According to DFT-r2SCAN, CuCoSb2 (P-3m1, no. 164) has a permittivity at 633 nm (ε1) of -5.0 and a permittivity at 633 nm (ε2) of 21. According to DFT-r2SCAN, Sn9Ag2Ba3 (Immm, no. 71) has a permittivity at 633 nm (ε1) of -0.83 and a permittivity at 633 nm (ε2) of 23. At the DFT-r2SCAN level, Sc2AgSn (P4/mmm) shows a permittivity at 633 nm (ε1) of 2.1 and a permittivity at 633 nm (ε2) of 11. According to DFT-r2SCAN, GaCdDy (P-62m, no. 189) has a permittivity at 633 nm (ε1) of 5.0 and a permittivity at 633 nm (ε2) of 25. At the DFT-r2SCAN level, Sc2ZrNiIr2Al3 (Amm2) shows a permittivity at 633 nm (ε1) of 2.3 and a permittivity at 633 nm (ε2) of 21. At the DFT-r2SCAN level, HfCoRuGa (F-43m) shows a permittivity at 633 nm (ε1) of 2.7 and a permittivity at 633 nm (ε2) of 21. According to DFT-r2SCAN, IrMn2Si (I-4m2, no. 119) has a permittivity at 633 nm (ε1) of 11 and a permittivity at 633 nm (ε2) of 23. According to DFT-r2SCAN, Pt3BaP3 (Pm-3n, no. 223) has a permittivity at 633 nm (ε1) of -5.0 and a permittivity at 633 nm (ε2) of 26.